Simulation summary

Compound & Space group & Method & Result \\
\hline
alpha-ZrNCl & Pmmn & r2SCAN+rVV10 & energy of formation -2.13 eV/atom \\
Gd$_3$O$_4$Br & R-3m & BEEF-vdW & density 7.14 g/cm³ \\